Al1 Ga1 Sb2 [P-4m2], sodium dopant on an aluminum site, an ordered alloy by HSE06 hybrid DFT -> minimum Na–Sb interatomic distance in charge state 0 2.85 Å, Na off-site displacement, q = 0 0.57 Å, minimum Na–Sb interatomic distance in charge state -1 2.83 Å, Na off-site displacement, q = -1 0.22 Å, minimum Na–Sb interatomic distance in charge state -2 2.79 Å, Na off-site displacement, q = -2 0.01 Å